First-principles data

r2SCAN meta-GGA gives Ba2InO3F (P4/nmm) an optical permittivity ε_opt of 3.61, an ε_ionic of 16.6, a refractive index (RI) of 1.90, a Δn of 0.047, a normal-incidence reflectance below the band gap of 0.096 and an electronic polarizability volume of 13.5 Å³ per formula unit.
HSE06+SOC gives positive charge carriers (holes) in Li5TaO5 (C2/m) a S (600 K, doping 1e+18 cm⁻³) of 813 μV K⁻¹, a S (600 K, doping 1e+19 cm⁻³) of 614 μV K⁻¹, a S (600 K, doping 1e+20 cm⁻³) of 416 μV K⁻¹ and a S (600 K, doping 1e+21 cm⁻³) of 223 μV K⁻¹.